Computed values

When YFeGe (I4/mmm) is calculated with PBEsol, the magnetic moment per atom is 0.07 μB per atom.
We ran r2SCAN on Fe5W3B8 (C2) and found that its magnetic moment per atom is 0.68 μB per atom.
We ran PBEsol on a (001)-oriented surface of MnSe2O5 (C2/c) (7.6-Å-thick slab) and found that its magnetic moment per atom is 0.62 μB per atom.
We ran mBEEF on HoFe2B2 (I4/mmm) and found that its magnetic moment per atom is 1.14 μB per atom.
When a (10-10)-oriented surface of Pt5Ni (P-62m) (12.2-Å-thick slab) is calculated with HISS, the magnetic moment per atom is 0.61 μB per atom.
When the (100) surface of PrAu2Si2 (I4/mmm) (8.5 Å film) is calculated with PBEsol, the magnetic moment per atom is 0.46 μB per atom.
When a (110)-oriented surface of Pt3Ni5 (P4/mmm) (9.4-Å-thick slab) is calculated with PBEsol, the magnetic moment per atom is 0.56 μB per atom.
We ran HSE12s on a (110)-oriented surface of CoPtNi2Al2 (P4mm) (8.0-Å-thick slab) (remark: doubtful: the cells may be in different spin or electronic states, so their differences needn't come from the stated change) and found that its magnetic moment per atom is 0.45 μB per atom.
When a (110)-oriented surface of double perovskite Ba2YOsO6 (8.8-Å-thick slab) is calculated with HSE06 (remark: not the ground state), the magnetic moment per atom is 0.25 μB per atom.
When a (010)-oriented surface of ZrMnGe (Pnma) (3.7-Å-thick slab) is calculated with PBEsol+SOC, the magnetic moment per atom is 0.90 μB per atom.
We ran r2SCAN on a (11-20)-oriented surface of RbCeSe2 (R-3m) (4.3-Å-thick slab) (remark: doubtful: the cell isn't fully relaxed) and found that its magnetic moment per atom is 0.25 μB per atom.
We ran PBEsol+SOC on a (100)-oriented surface of Hf2Co2Au (P4/mbm) (3.5-Å-thick slab) and found that its magnetic moment per atom is 0.27 μB per atom.
When TiCo3Al2 (P4/mmm) is calculated with PBEsol, the magnetic moment per atom is 0.07 μB per atom.
When the (100) surface of CoIn2 (Fddd) (3.9 Å film) is calculated with r2SCAN, the magnetic moment per atom is 0.51 μB per atom.
When the (110) surface of CsCl-type NpAs (Pm-3m) (7.3 Å film) is calculated with PBEsol, the magnetic moment per atom is 2.01 μB per atom.
We ran r2SCAN on a (001)-oriented surface of cerium monoantimonide (Fm-3m) (6.3-Å-thick slab) and found that its magnetic moment per atom is 0.49 μB per atom.
When YbGdCu4 (I-4m2) is calculated with r2SCAN (remark: 4f moments left out), the magnetic moment per atom is 1.24 μB per atom.
When a (10-10)-oriented surface of NiCu5 (P-3m1) (4.3-Å-thick slab) is calculated with LDA, the magnetic moment per atom is 0.00 μB per atom.
When MgCuSiO4 (Imma) is calculated with HSE06, the magnetic moment per atom is 0.14 μB per atom.
We ran LDA on PbMn2Cl6 (P-31m) and found that its magnetic moment per atom is 1.11 μB per atom.
When a (100)-oriented surface of VCr2Mn (I4/mmm) (6.0-Å-thick slab) is calculated with r2SCAN (remark: doubtful), the magnetic moment per atom is 0.17 μB per atom.
We ran r2SCAN on Mg2Y4MnCrB2 (I4/mmm) and found that its magnetic moment per atom is 0.47 μB per atom.
When a (100)-oriented surface of Cs2RhF4Cl2 (I4/mmm) (6.9-Å-thick slab) is calculated with r2SCAN, the magnetic moment per atom is 0.11 μB per atom.
We ran LDA on CoNi2Ir (P4/mmm) and found that its magnetic moment per atom is 0.80 μB per atom.
We ran r2SCAN+D3(BJ)-ATM on a (11-20)-oriented surface of BaVRuO6 (P312) (5.1-Å-thick slab) (remark: not the ground state) and found that its magnetic moment per atom is 0.11 μB per atom.
When the (11-20) surface of KMnSbI6 (P312) (7.6 Å film) is calculated with HISS, the magnetic moment per atom is 0.56 μB per atom.
When a (101)-oriented surface of Fe2Co4CGe2 (I4/mmm) (4.1-Å-thick slab) is calculated with PBEsol, the magnetic moment per atom is 0.87 μB per atom.
We ran r2SCAN on a (010)-oriented surface of TbSeO3Cl (Pnma) (7.0-Å-thick slab) and found that its magnetic moment per atom is 1.00 μB per atom.
When Sc2FeCo3 (P63/mmc) is calculated with PBEsol, the magnetic moment per atom is 0.67 μB per atom.
We ran AM05 on a (101)-oriented surface of manganese aluminum (I41/amd) (6.6-Å-thick slab) and found that its magnetic moment per atom is 1.47 μB per atom.
When NiPtO3 (R-3) is calculated with r2SCAN+rVV10 (remark: not the ground state), the magnetic moment per atom is 0.40 μB per atom.
We ran vdW-DF-C09 on the (11-20) surface of CoPdNi5 (R3m) (5.0 Å film) and found that its magnetic moment per atom is 0.80 μB per atom.